Simulation summary

We ran HSE06 hybrid DFT on one F atom replacing one O atom in amorphous In-Ga-Zn oxide (In:Ga:Zn atomic ratio 5:1:6) (at the oxygen position bound to zinc at 1.94, 1.97 and 2.03 Å and to indium at 2.10 Å before defect formation) (remark: a learned potential made the glass; not checked against measurements; one site in one model) and found that its Fermi level, counted upwards from the conduction band minimum, at which the ion takes two electrons and parts into a neutral O vacancy and a distant ion (charge +1) is 1.06 eV.